Calculated properties

compound & space group & system & expt. & method & remark & result \\
\hline
monoclinic HfO2 & P21/c & La on Hf's site, charge +2, spin 3/2, about C1 symmetry, nucleus: O with 1 O at 2.09 Å and 4 Hf at 2.20 to 2.45 Å, 8.04 Å from the atom with the most spin & - & PBEsol on HSE06 geometries & a lower, rearranged state exists & ¹⁷O A$_{iso}$ -17.5 MHz; axial component of the ¹⁷O hyperfine tensor, (A∥ − A$_{iso}$)/2 -20.3 MHz; C$_{Q}$(¹⁷O) -5.64 MHz; site spin magnetisation (Voronoi-cell integration) 0.388 electrons \\
NH$_{3}$-assisted H$_{2}$O$_{2}$ oxidation of the Si–H bond in SiH$_{2}$(SiH$_{3}$)-H in water (Si cluster model) & - & 3 further explicit waters, etchant at 1 mol/L, its parts already together, an alternative to the lowest path found, one-step oxidation & - & PBE0-D3(BJ)/SMD//B3LYP-D4 & this method missed its lab check & ΔG‡(25 °C, largest rise from reactants or any earlier minimum) 98.0 kJ mol⁻¹ \\
O_i at the Σ5 (210)[001] STGB in fcc Cu & - & one O atom per 0.14 nm² of boundary, pulled along its normal at 0 K with the lateral lattice held, 30-site bicrystal 3.6 Å across at its narrowest with boundaries 12 Å apart & - & DFT (r2SCAN) & not checked against measurements; less sure, as a step didn't converge; the boundary with O gave way in part first, so it may depend much on the loading steps & relative difference in ideal tensile strength (segregated minus clean boundary) -21.3 % \\
pristine (111) facet of Al & - & ordered monolayer of the carboxylic acid C12H24O2 (R-COOH → RCOO* + ½ H2, R = undecyl), 4.84 molecules per nm², 1 per cell & - & r2SCAN+rVV10 on rev-vdW-DF2 geometries & not checked against measurements; a thicker slab binds a little more weakly & per-molecule reaction energy ΔE$_{r}$ (from the uncoated surface and gaseous reactant, ΔE$_{r}$ < 0 favorable) -2.64 eV \\
gas-phase exchange SiH$_{2}$(CH$_{3}$)$_{2}$ + SiH$_{4}$ = 2 SiH$_{3}$CH$_{3}$ & - & - & - & ωB97X-D3(BJ) & - & Si-H distance in the product (new bond) 1.49 Å; Mayer bond order of the product's new silicon–hydrogen bond 0.95; Si-C distance in the product (new bond) 1.87 Å; Mayer bond order of the product's new silicon–carbon bond 1.10; Hirshfeld charge on Si in the product 0.31 e \\
α-cristobalite SiO$_{2}$(101) with 4.9 NH$_{2}$ per nm² & - & etch step (*O)3SiF + HF(g) + H2O(g) → (*O)2SiF2 + *OH + H2O(g) (HF breaking the Si-O back bond, with H2O as the proton's relay), 1.63 nm² cell & - & r2SCAN+rVV10 & not checked against measurements; a proton is already shared or passed in the adsorbed state; other bonds change too; the surface is metastable, as it has a lower form & total binding energy of the two coadsorbed reactants relative to the free molecules and surface (negative if bound) -1.31 eV \\
otherwise clean Si(001)-2×1 & - & reaction CH3* → CH2* + H* (decomposition of an adsorbed fragment; the group's H moves to a surface Si atom that is bonded to its site, and its C atom bonds to a surface Si atom that is bonded to its site) at neighbouring atoms of two dimers in one row (Si-CH3 and Si-H), 2.36 nm² cell & - & RPBE//r2SCAN+rVV10 & not checked against measurements & reaction energy (to the product, at the best site found) 0.17 eV \\
MnCl2(10-14) & - & reaction Mn* + Cl* + H(Me2amd)(g) → Mn(Me2amd)* + HCl(g) (Me2amd = N,N'-dimethylacetamidinate) at a top Mn atom (originally bonded to 5 Cl), 1.58 nm² cell & - & HSE06-D3(BJ)//r2SCAN+rVV10 & not checked against measurements & reaction energy for uptake of the ligand 0.50 eV \\
zinc-blende cadmium telluride & No. 216 & F$_\text{Te}$ defect, charge +1, atom: Cd with 1 F at 2.22 Å and 3 Te at 2.82 to 2.89 Å, 2.2 Å from the defect & - & PBEsol ΔSCF on r2SCAN geometries & such values missed their lab check, which had only other elements & E$_{B}$(Cd 3d) − E$_{B}$(Cd 3d, perfect crystal) 0.24 eV \\
In-Ga-O in the amorphous phase (In:Ga at. ratio 1:5) & - & O atom (bonded to 3 Ga; 3.81 Å from the defect) at interstitial H (charge -1; as a hydroxyl; nearest metals Ga at 2.4 Å, Ga at 2.5 Å, Ga at 2.5 Å, Ga at 2.7 Å and Ga at 2.8 Å) & - & DFT (r2SCAN) & such values missed their lab check; a learned potential made the glass; metals trap two of the electrons, and in HSE06 such forms are almost never as stable as charge +1 & ¹⁷O quadrupole coupling C_Q (eQV_zz/h) 4.67 MHz; quadrupolar asymmetry parameter η$_{Q}$ 0.59 \\
In-Zn-O in the amorphous phase (In:Zn at. ratio 1:2) & - & O atom (bonded to 2 In and 2 Zn at 1.96 to 2.24 Å), defect-free, quenched sample 4 & - & r2SCAN with semicore states & such values missed their lab check; a learned potential made the glass & ¹⁷O quadrupole coupling C_Q (eQV_zz/h) -1.67 MHz \\
cubic ZnS (F-43m) doped with I on 1.56% of the S sites (4.0×10²⁰ cm⁻³) & - & periodic array of neutral dopants, at the undoped r2SCAN lattice & - & DFT (r2SCAN) & the same calculation in HSE06 missed its lab check & spin-orbit correction to the optical effective mass m*$_{opt}$ in a rigid-band model of the pristine host at equal electron density 0.0 % \\
amorphous WO3 & - & reaction W-O + H2O → W-OH + H-O of one molecule with one W-O bond, at one 1.76 Å bond picked for a low transition state, with the attacked W bonded to 5 O, and the leaving O to 2 W at an angle of 126° to the bond, at the transition state & - & r2SCAN+rVV10 & a learned potential made the glass; other bonds change too; its cells are open ones, with large voids & Bader atomic charge Q of the attacked tungsten centre 3.01 e; Bader charge on the leaving O atom -1.30 e; net Bader charge on the reacting molecule's O -1.23 e; atoms-in-molecules (AIM) net charge of the transferred hydrogen 0.64 e \\
zirconium disilicide & No. 63 & C49 structure, axes c < a < b, in tension along [010], other stresses relaxed & - & DFT (r2SCAN) & - & small-strain Young's modulus 158 GPa \\
non-crystalline In–Ga–Zn oxide with [In]:[Ga]:[Zn] = 5:1:3 & - & In atom (bonded to 6 O at 2.15 to 2.20 Å), defect-free, quenched sample 5 & - & r2SCAN with semicore states & such values missed their lab check, which had only other elements; a learned potential made the glass & C_Q(¹¹⁵In) 113 MHz \\
near-interface O vacancy in Si$_{2}$N$_{2}$O/Si(001) & - & 4.0 Å into the amorphous Si2N2O from interface 1, at a site bonded to 2 Si & - & hybrid DFT (HSE06) & one site in one model & integrated spin density in charge state +2 0.00 μ_B; closest Si–Si distance across the vacancy at charge +2 4.62 Å \\
2-atom Co nanocluster on Mo(110) with O occupying threefold hollows in a (2×1) superstructure at 50% of a monolayer & - & lowest form found, including any reaction with the surface & - & RPBE & the same calculation in r2SCAN+rVV10 missed its lab check; it reacts with the surface, and a lower structure may well be missing & energy gain per atom on clustering of isolated adatoms (positive if clustering is favourable) 0.11 eV; energy per atom relative to the bulk metal 1.41 eV; binding energy per atom relative to free atoms (positive = bound) 2.95 eV \\
rearranged form of bare monoclinic ZrO2(001), after replacing 2.8 O per nm² by S & - & 1.07 nm² cell & - & r2SCAN+rVV10 & from a provisional projection & average ICOHP of the S-Zr bonds for added S coordinated to 2 Zr -4.44 eV; mean sulfur–zirconium bond order (ICOBI) for added sulfur bound to 2 Zr 0.88 \\
iridium monosilicide & No. 62 & interstitial Br diffusion, at rest Br takes a site of Si and pushes that atom out, in the fastest direction, along [010] & - & PBEsol + harmonic transition-state theory on rescaled r2SCAN geometries and vibrations & not checked against measurements; the lowest interstitial has a host atom off its site, which may take a high barrier to reach; the small cell strains the interstitial, raising its energy; the small cell strains the saddle, raising its energy; most of the impurity would be trapped at vacancies, so a measured diffusivity would be lower & log₁₀ D (D in m²/s) at 100 °C -24.8; log₁₀ D (D in m²/s) at 400 °C -16.9; log₁₀ D (D in m²/s) at 800 °C -13.2; apparent activation energy of the diffusion coefficient at 400 °C 1.32 eV; log₁₀[D₀/(m² s⁻¹)] at 400 °C -7.0 \\
bare Au(111) & - & ordered monolayer of the carboxylic acid C11H5F17O2 (R-COOH → RCOO* + ½ H2, R = 1H,1H,2H,2H-perfluorodecyl), 3.43 molecules per nm², 1 per cell & - & optB88-vdW on rev-vdW-DF2 geometries & not checked against measurements; without the herringbone reconstruction & per-molecule reaction energy ΔE$_{r}$ (from the uncoated surface and gaseous reactant, ΔE$_{r}$ < 0 favorable) -0.96 eV \\
wurtzite cadmium sulphide & No. 186 & I$_\text{S}$ defect & CdS (P63mc): defect level below the conduction band 32.1 meV (for I, donor, S site), defect level below the conduction band 0.03 eV (for I, donor, S site) & DD-RSH-CAM + a hydrogenic model with r2SCAN's band mass & this method missed its lab check & (+/0) level relative to the valence band maximum 2.78 eV; (+/0) level's depth below the conduction band minimum 0.03 eV \\
magnesium aluminate spinel & No. 227 & Ti$_\text{i}$ defect & - & r2SCAN with HSE06 band edges & a lower state may be missing; a further charge may be stable & highest stable defect charge state 4 e; lowest value of q among the stable charge states 0.00 e \\
In-Zn-O in the amorphous phase (In:Zn at. ratio 5:1) & - & O atom (bonded to 4 In; 2.80 Å from the defect) at an O vacancy (charge 0; the missing O was bonded to 2 In and 1 Zn; nearest metals In at 1.2 Å, In at 2.1 Å, Zn at 2.2 Å, Zn at 3.1 Å and In at 3.4 Å) & - & HSE06 on r2SCAN geometries & such values missed their lab check; a learned potential made the glass & ¹⁷O quadrupole coupling C_Q (eQV_zz/h) 2.34 MHz \\
indium phosphide & No. 216 & Mg substituting for In at the In core of a 30° Shockley partial, Burgers vector 1/6⟨112⟩, line along ⟨110⟩, glide plane (111), core structure: glide set, with its core atoms paired along the line, one defect per 16.7 Å of line & - & DFT (r2SCAN) & - & Mg nearest-neighbour distance at the dislocation core (q = +1) 2.45 Å; Löwdin atomic charge of Mg at the dislocation core (defect charge state +1) 1.42 e; distance from the dislocation core center to the most stable site, q = +1 0.8 Å; Voronoi excess volume, before segregation, of its most favourable core site at charge +1 5.0 % \\